DFT results

crystal	symmetry	system	functional	result	measured
NiRu	R-3m	-	DFT (PBE)	density of electronic states g(E) within roughly 0.2 eV on either side of the Fermi level 1.290 states/eV per atom; mean Fermi velocity ⟨vF⟩ 3.768 10⁵ m/s; intraband plasma frequency ωp (isotropic average) 7.583 eV; unscreened plasma energy in the basal plane 7.977 eV; Drude ħω_p (c-axis component) 6.726 eV; ρ0λ averaged over transport directions 4.611 10⁻¹⁶ Ω m²	-
Ti2HfCN2	P3m1	-	DFT (PBE)	density of electronic states g(E) within roughly 0.2 eV on either side of the Fermi level 0.357 states/eV per atom	-
AlInSi	F-43m	-	DFT (r2SCAN)	density of electronic states g(E) within roughly 0.2 eV on either side of the Fermi level 0.229 states/eV per atom; mean Fermi velocity ⟨vF⟩ 9.875 10⁵ m/s	-
Ge₂SiC	P-4m2	(001) in-plane biaxial strain of +3%	DFT (PBEsol)	density of electronic states g(E) within roughly 0.2 eV on either side of the Fermi level 0.065 states/eV per atom; G_Hill 71.15 GPa; Young's modulus (Voigt–Reuss–Hill average) 170.2 GPa; c11 174.4 GPa; c12 37.59 GPa; c13 61.82 GPa	-
TaWN₂	P3m1	-	r2SCAN+rVV10+SOC	density of electronic states g(E) within roughly 0.2 eV on either side of the Fermi level 0.733 states/eV per atom; mean Fermi velocity ⟨vF⟩ 2.649 10⁵ m/s	-
Rb	Im-3m	at 6 GPa	DFT (PBEsol)	density of electronic states g(E) within roughly 0.2 eV on either side of the Fermi level 0.921 states/eV per atom; mean Fermi velocity ⟨vF⟩ 5.554 10⁵ m/s; intraband plasma frequency ωp (isotropic average) 4.174 eV; ρ0λ averaged over transport directions 16.45 10⁻¹⁶ Ω m²	Rb (Im-3m) at ambient pressure: plasma energy 3.65 eV (from optical plasma edge, core polarisation neglected)
MoTiN	I-4m2	-	DFT (PBEsol)	density of electronic states g(E) within roughly 0.2 eV on either side of the Fermi level 0.545 states/eV per atom; G_Hill 120.7 GPa; Young's modulus (Voigt–Reuss–Hill average) 309.7 GPa; c11 508.5 GPa; c12 144.9 GPa; c13 154.8 GPa	-
gold	-	under 4.5 GPa pressure	DFT (PBEsol)	density of electronic states g(E) within roughly 0.2 eV on either side of the Fermi level 0.279 states/eV per atom; mean Fermi velocity ⟨vF⟩ 13.50 10⁵ m/s; G_Hill 29.08 GPa; Young's modulus (Voigt–Reuss–Hill average) 83.26 GPa; c11 222.8 GPa; c12 191.8 GPa	Au (Fm-3m) at ambient pressure: shear modulus 28.5 GPa (polycrystal, hard drawn), Young's modulus 78 GPa (293 K); Au (fcc, Fm-3m) at ambient pressure: C11 186 GPa, C12 163.8 GPa (single crystal, 298 K, adiabatic)
Sc₂BC₂	I4/mmm	-	DFT (PBE)	density of electronic states g(E) within roughly 0.2 eV on either side of the Fermi level 0.380 states/eV per atom	-
AlTi₃C	Pm-3m	-	LAK	density of electronic states g(E) within roughly 0.2 eV on either side of the Fermi level 0.568 states/eV per atom	-
RuNbGe₂	I-4m2	-	DFT (PBE)	density of electronic states g(E) within roughly 0.2 eV on either side of the Fermi level 0.753 states/eV per atom; mean Fermi velocity ⟨vF⟩ 3.989 10⁵ m/s	-
L12 scandium trialuminide	-	under 10 GPa pressure	DFT (r2SCAN)	density of electronic states g(E) within roughly 0.2 eV on either side of the Fermi level 0.264 states/eV per atom; mean Fermi velocity ⟨vF⟩ 8.615 10⁵ m/s; intraband plasma frequency ωp (isotropic average) 6.143 eV; ρ0λ averaged over transport directions 12.56 10⁻¹⁶ Ω m²	-
L11 CuPt	R-3m	-	AM05	density of electronic states g(E) within roughly 0.2 eV on either side of the Fermi level 0.425 states/eV per atom; mean Fermi velocity ⟨vF⟩ 7.386 10⁵ m/s	-
Cu₅Ca	P6/mmm	constrained to the YCu₅ lattice	DFT-LDA	density of electronic states g(E) within roughly 0.2 eV on either side of the Fermi level 0.440 states/eV per atom	-
columbium	-	under 20 GPa pressure	RPBE	density of electronic states g(E) within roughly 0.2 eV on either side of the Fermi level 1.322 states/eV per atom; mean Fermi velocity ⟨vF⟩ 6.277 10⁵ m/s	-
GaPtLi₂	F-43m	constrained to the Li₂PtAl lattice	DFT (r2SCAN)	density of electronic states g(E) within roughly 0.2 eV on either side of the Fermi level 0.324 states/eV per atom; mean Fermi velocity ⟨vF⟩ 9.104 10⁵ m/s	-
Nb₂TaTi	P4mm	constrained to the TiTaMo₂ lattice	DFT (PBEsol)	density of electronic states g(E) within roughly 0.2 eV on either side of the Fermi level 1.510 states/eV per atom; mean Fermi velocity ⟨vF⟩ 4.104 10⁵ m/s; intraband plasma frequency ωp (isotropic average) 7.537 eV; unscreened plasma energy in the basal plane 7.880 eV; Drude ħω_p (c-axis component) 6.797 eV; ρ0λ averaged over transport directions 4.462 10⁻¹⁶ Ω m²	-
B2 RuSc	Pm-3m	-	DFT (PBE)	density of electronic states g(E) within roughly 0.2 eV on either side of the Fermi level 0.873 states/eV per atom; mean Fermi velocity ⟨vF⟩ 5.416 10⁵ m/s	-
MoPt	Pmma	-	DFT (r2SCAN)	density of electronic states g(E) within roughly 0.2 eV on either side of the Fermi level 0.650 states/eV per atom; mean Fermi velocity ⟨vF⟩ 4.072 10⁵ m/s; intraband plasma frequency ωp (isotropic average) 5.197 eV; ρ0λ averaged over transport directions 10.03 10⁻¹⁶ Ω m²	-
ordered Hf₀.₅Zr₀.₅C	P4/mmm	-	optB88-vdW	density of electronic states g(E) within roughly 0.2 eV on either side of the Fermi level 0.140 states/eV per atom	-
AlMoWNi	F-43m	-	DFT-LDA	density of electronic states g(E) within roughly 0.2 eV on either side of the Fermi level 0.837 states/eV per atom; mean Fermi velocity ⟨vF⟩ 3.107 10⁵ m/s	-
Ni₂LaSi₂	I4/mmm	-	DFT (PBE)	density of electronic states g(E) within roughly 0.2 eV on either side of the Fermi level 0.770 states/eV per atom	-
B2 GaRu	-	-	DFT-LDA	density of electronic states g(E) within roughly 0.2 eV on either side of the Fermi level 0.869 states/eV per atom; mean Fermi velocity ⟨vF⟩ 4.907 10⁵ m/s; intraband plasma frequency ωp (isotropic average) 7.681 eV; ρ0λ averaged over transport directions 5.609 10⁻¹⁶ Ω m²	-
TaW	P4/nmm	-	DFT (PBE)	density of electronic states g(E) within roughly 0.2 eV on either side of the Fermi level 0.612 states/eV per atom; mean Fermi velocity ⟨vF⟩ 7.134 10⁵ m/s	-
PbSiGe₂	P-4m2	-	rSCAN	density of electronic states g(E) within roughly 0.2 eV on either side of the Fermi level 0.061 states/eV per atom	-
δ-TiH2	Fm-3m	at 2 GPa	DFT (r2SCAN)	density of electronic states g(E) within roughly 0.2 eV on either side of the Fermi level 0.535 states/eV per atom; mean Fermi velocity ⟨vF⟩ 2.024 10⁵ m/s; intraband plasma frequency ωp (isotropic average) 3.034 eV; ρ0λ averaged over transport directions 10.62 10⁻¹⁶ Ω m²	-
ZrHfCN	P4/mmm	-	DFT (PBEsol)	density of electronic states g(E) within roughly 0.2 eV on either side of the Fermi level 0.235 states/eV per atom; mean Fermi velocity ⟨vF⟩ 8.495 10⁵ m/s; G_Hill 192.3 GPa; Young's modulus (Voigt–Reuss–Hill average) 463.1 GPa; c11 508.2 GPa; c12 164.5 GPa	-
LiIrGa2	Fm-3m	-	DFT (PBEsol)	density of electronic states g(E) within roughly 0.2 eV on either side of the Fermi level 0.384 states/eV per atom; mean Fermi velocity ⟨vF⟩ 8.204 10⁵ m/s; G_Hill 43.35 GPa; Young's modulus (Voigt–Reuss–Hill average) 117.9 GPa; c11 158.3 GPa; c12 130.6 GPa	-
Nb₂HfCN₂	P-3m1	-	DFT (PBEsol)	density of electronic states g(E) within roughly 0.2 eV on either side of the Fermi level 0.378 states/eV per atom; G_Hill 174.9 GPa; Young's modulus (Voigt–Reuss–Hill average) 438.8 GPa; c11 516.8 GPa; c12 152.5 GPa; c13 217.1 GPa	-
γ-titanium monoaluminide	P4/mmm	ε_[110] = -0.8%, uniaxial	DFT (PBEsol)	density of electronic states g(E) within roughly 0.2 eV on either side of the Fermi level 0.909 states/eV per atom; mean Fermi velocity ⟨vF⟩ 3.681 10⁵ m/s; intraband plasma frequency ωp (isotropic average) 4.941 eV; ρ0λ averaged over transport directions 8.577 10⁻¹⁶ Ω m²; strain energy 0.351 meV per atom; uniaxial stress σ (positive in tension) -0.839 GPa	-
rocksalt indium(II) telluride	-	under 3 GPa pressure	DFT (PBEsol)	density of electronic states g(E) within roughly 0.2 eV on either side of the Fermi level 0.434 states/eV per atom; mean Fermi velocity ⟨vF⟩ 10.63 10⁵ m/s	-
Al₅TaTi₂	P4/mmm	-	DFT (r2SCAN)	density of electronic states g(E) within roughly 0.2 eV on either side of the Fermi level 0.469 states/eV per atom; G_Hill 87.22 GPa; Young's modulus (Voigt–Reuss–Hill average) 212.8 GPa; c11 203.7 GPa; c12 114.2 GPa; c13 68.64 GPa	-